- YScO3 (Pnma), -2% uniaxial strain along [001]: evGW0@r2SCAN theoretical smallest direct gap 7.318 eV, median energy of the optical transitions 11.31 eV